DFT results

Formula & Symmetry & Case & Method & Remark & Result \\
\hline
hexagonal ZrB$_{2}$ & P6/mmm, no. 191 & copper atom occupying a boron lattice site & DFT (r2SCAN) & - & Bader charge of Cu -0.83 e; magnetic moment of Cu 0.0 μB; relaxation volume 9.0 Å³; shortest Cu-B distance 1.97 Å \\
adsorbate-free Cu(111) & - & surface Cu atom (bonded to 9 Cu, and to O of the adsorbate; 0.1 Å above the adsorbate-free surface's top heavy atom) beside intact adsorbed H2O, at a coverage of 1.14/nm² & r²SCAN on r²SCAN+rVV10 geometries & - & Bader charge of Cu (ground state) 0.14 e; Bader charge of Cu (with the core hole, counting its charge) 0.64 e \\
Cu on Zr's site in amorphous ZrB2 & - & mean over sites & DFT (r2SCAN) & a learned potential made the glass & Bader charge of Cu 0.01 e; Bader volume of Cu 13.5 Å³; magnetic moment of Cu 0.0 μB; distance from Cu to its nearest atom 2.13 Å \\
Cu adatom on suspended graphene with a double vacancy in which 4 of the edge carbons are substituted by O & - & as adsorbed & r²SCAN+rVV10 & - & Bader charge of Cu 0.16 e; Hirshfeld moment of Cu 0.38 μB; net spin moment 1 μB; shortest Cu-C distance 1.96 Å \\
Ir & Fm-3m, No. 225 & Cu_Ir at the unstable stacking fault along the 1/6[11-2] slip path on (111) & DFT (r2SCAN) & - & Bader charge of Cu (on the site nearest the fault plane) 0.38 e; distance from Cu to its nearest atom (on the site nearest the fault plane) 2.67 Å; Bader charge of Cu (far from the fault) 0.40 e; distance from Cu to its nearest atom (far from the fault) 2.711 Å; relaxation volume (far from the fault) -1.9 Å³ \\
amorphous AlN with one added Cu atom & - & defect charge +1, ensemble average over cells & DFT (r2SCAN) & a learned potential made the glass & Bader charge of Cu (at the start of migration) 0.34 e; net spin moment (at the start of migration) 0 μB; distance from Cu to its nearest atom (at the start of migration) 1.84 Å; strain energy of the glass (at the start of migration) 0.91 eV \\
NbN & P-6m2, No. 187 & Cu at an interstitial site (Cu$_\text{i}$) & DFT (r2SCAN) & - & Bader charge of Cu -0.10 e; magnetic moment of Cu 0.0 μB; relaxation volume 14.2 Å³; shortest Cu-N distance 1.86 Å; shortest Cu-Nb distance 2.36 Å \\
RuTi & Pm-3m, No. 221 & Cu diffusion by exchange with a vacancy, substitutional on the Ti site, paired with V_Ti & DFT (r2SCAN) & - & Bader charge of Cu (in the lowest state) -0.12 e; magnetic moment of Cu (in the lowest state) 0.0 μB; relaxation volume (in the lowest state) -9.4 Å³; shortest Cu-Ru distance (in the lowest state) 2.69 Å; shortest Cu-Ti distance (in the lowest state) 2.95 Å \\
an extra Cu atom in organosilicate glass (SiCOH) with CH2 as a quarter of its bridges & - & charge +1, mean over cells' lowest sites & DFT (r2SCAN) & the glass is a bond-switching model & Bader charge of Cu 0.72 e; net spin moment 0 μB \\
TaN & P-6m2, No. 187 & Cu diffusion by exchange with a vacancy, substitutional on the Ta site, paired with V_Ta & DFT (r2SCAN) & - & Bader charge of Cu (at the transition state) 0.53 e; magnetic moment of Cu (at the transition state) 0.03 μB; relaxation volume (at the transition state) -3.0 Å³; shortest Cu-N distance (at the transition state) 2.27 Å; shortest Cu-Ta distance (at the transition state) 2.81 Å \\
one Cu atom on free-standing monolayer h-BN with a six-atom hole (one ring) whose 6 rim atoms each carry one H & - & where it lands & r²SCAN+rVV10 & - & Bader charge of Cu 0.06 e; Hirshfeld moment of Cu 0.72 μB; net spin moment 1 μB; shortest Cu-H distance 1.75 Å; shortest Cu-B distance 2.15 Å \\
an extra Cu atom in amorphous Zn2SiO4 & - & charge +1, mean over cells' lowest sites & DFT (r2SCAN) & a learned potential made the glass & Bader charge of Cu 0.69 e; net spin moment 0 μB \\
amorphous W$_{4}$N with one added Cu atom & - & initial guess: largest voids, structure relaxed, mean across sites & DFT (r2SCAN) & a learned potential made the glass & Bader charge of Cu (at rest) -0.26 e; Bader volume of Cu (at rest) 11.6 Å³; magnetic moment of Cu (at rest) 0.0 μB; distance from Cu to its nearest atom (at rest) 2.16 Å \\
WC & P-6m2, No. 187 & Cu diffusion by exchange with a vacancy, substitutional on the W site, paired with V_W & DFT (r2SCAN) & - & Bader charge of Cu (in the lowest state) 0.54 e; magnetic moment of Cu (in the lowest state) 0.0 μB; relaxation volume (in the lowest state) -2.2 Å³; shortest Cu-C distance (in the lowest state) 2.08 Å \\
amorphous In$_{2}$O$_{3}$ with one added Cu atom & - & defect charge +2, ensemble average over cells & DFT (r2SCAN) & a learned potential made the glass & Bader charge of Cu (at the start of migration) 1.10 e; net spin moment (at the start of migration) 1 μB; distance from Cu to its nearest atom (at the start of migration) 1.92 Å; strain energy of the glass (at the start of migration) 2.84 eV \\
low quartz (SiO$_{2}$) & - & C–Cu complex (C$_\text{O}$–Cu$_\text{i}$), charge -1, atom: Cu with 2 O at 1.79 to 1.87 Å, part of the defect & DFT (r2SCAN) & - & Bader charge of Cu (ground state) 0.65 e \\
one copper atom on an unsupported, defect-free monolayer of 1H-WS$_{2}$ & - & as adsorbed & r²SCAN+rVV10 & - & Bader charge of Cu 0.35 e; Hirshfeld moment of Cu 0.39 μB; net spin moment 1 μB; shortest Cu-S distance 2.25 Å; shortest Cu-W distance 2.84 Å \\